DFT results

Calculations on the reaction H2O(g) → OH* + H* (dissociative adsorption; OH goes to the In atom and H to the As atom) at two bonded surface atoms (bare In and bare As) on InAs(110) surface without adsorbates (cell cross-section 1.57 nm² parallel to the surface) with r²SCAN+rVV10 yield a Bader charge of reacting As (TS) of -0.52 e, a Bader charge of reacting In (TS) of 1.05 e, a Bader charge of reacting O (TS) of -1.17 e and a Bader charge of reacting H (TS) of 0.06 e.